Calculated properties

Compound, Symmetry, System, Method, Lattice constant a [Å], c [Å], Mass density [g/cm^3], Mean nearest-neighbour distance [Å], Shortest Se–X distance (X in the first shell) [Å], Longest center-to-vertex distance in the Se coordination polyhedron [Å]
ZnFeSe2, #115, uniaxially strained by -1% along [001], rev-vdW-DF2, 3.975, 5.322, 5.513, 2.481, 2.481, 2.481